DFT results

the LiSn₃BiTe₅ (112̄0) surface in #160 (4.4 Å film) was studied in DFT-r2SCAN, where its EA equals 3.7 eV. Within r2SCAN+D3(BJ)-ATM+SOC, the Mg₂ZnS₂Se (110) surface in #36 (18.0 Å film) is found to have an EA of 3.2 eV. Within r2SCAN+D3(BJ), the pseudobrookite Sc₂TiO₅ (010) surface (10.2 Å film) is found to have an EA of 3.5 eV. Within DFT-PBEsol, the LaZrSbO₆ (112̄0) surface in #149 (10.8 Å film) is found to have an EA of 4.0 eV.